| Formula | Symmetry | System | Method | Remark | Cleavage energy [J/m2] |
|---|---|---|---|---|---|
| β-gallium monosulfide | - | freestanding sheet, 3-layer-thick film | DFT-LDA | - | 0.14 |
| monoclinic InBr3 (indium tribromide) | #12 | freestanding sheet, 2-layer-thick film | PBEsol+D3 | doubtful: it includes the strain energy of another functional's geometry | 0.20 |
| monoclinic CuNi3I8 | #12 | freestanding sheet, 2-layer-thick film | PBE+D3(BJ) | - | 0.32 |
| YCI | C2/m | sheet, 2 layers | rev-vdW-DF2 | - | 0.28 |
| rhombohedral C (carbon) | #166 | freestanding sheet, 3-layer-thick film | r²SCAN+rVV10 | - | 0.35 |
| rhombohedral ZnCl2 (zinc(II) chloride) | #166 | freestanding sheet, 2-layer-thick film | PBE+D3(BJ) | - | 0.21 |
| MoSeTe | Pnma | sheet, 2 layers | PBE+D3(BJ) | - | 0.63 |
| alpha-tin(II) oxide | #129 | freestanding sheet, 3-layer-thick film | DFT-LDA | - | 0.51 |